First-principles data

optB88-vdW//rev-vdW-DF2 gives the decomposition of chemisorbed or physisorbed AlI3 to surface-bound AlI2 and I on Al/Sc-terminated Al3Sc(111) (remark: this method puts whole depositions too far uphill) a reaction energy (each species adsorbed separately) of -0.05 eV.
r²SCAN+rVV10//rev-vdW-DF2 predicts that AlH(CH3)2Cl* + RuCl(CO)3* -> Ru(CH3)Cl(CO)3* + AlH(CH3)Cl* on Al-terminated RuAl (100) (remark: this method puts whole depositions too far uphill) has a reaction energy (each species adsorbed separately) of 0.93 eV.